Simulation summary

MS-PBEl gives tetragonal Ba$_2$TeSe (space group P4/mmm, No. 123) an enthalpy of mixing ΔH$_{mix}$ from the Pm$\bar{3}$m end members BaTe and BaSe of 31.96 meV atom⁻¹.
r2SCAN gives Ba4TeSe3 (space group Im-3m) (remark: doubtful: the cell and its end members may not have kept one structure) an enthalpy of mixing ΔH$_{mix}$ from the Pm$\bar{3}$m end members BaTe and BaSe of 28.65 meV atom⁻¹.
PBEsol0 predicts that Ba4Te3Se (space group Im-3m) (remark: doubtful: it includes the strain energy of another functional's geometry) has an enthalpy of mixing ΔH$_{mix}$ from the Pm$\bar{3}$m end members BaTe and BaSe of 25.45 meV atom⁻¹.